Ti2VC [P63/mmc], neutral V-on-Ti antisite, 32-atom cell, from the pure elements by PET-MAD-S 1.6 (machine-learned potential) → defect formation energy 0.19 eV
YHBrI, V_Br⁰ in a sheet, 36-atom simulation cell, with respect to the elemental phases by vdW-DF2 (remark: doubtful: it includes the strain energy of another functional's geometry) → defect formation energy 3.67 eV